Calculated properties

## Mg₉PdSi₁₀P₂₀ (#1)
r2SCAN results
density ρ: 2.47 g/cm^3
signed distance to the hull of all other phases (positive above): 27 meV atom⁻¹
atomisation energy per atom: 3.83 eV per atom

## YIrH₆ (#166)
r2SCAN results
elastic shear modulus: 49 GPa
Young's modulus (Y): 123 GPa

## (0001)-oriented Mg₂Cu₃Ga surface (#166)
r2SCAN results
specific surface energy: 1.4 J/m2

## (103)-oriented Cd₁₄SnTe₁₆ surface (#111)
r2SCAN+rVV10 results
specific surface energy: 0.4 J/m2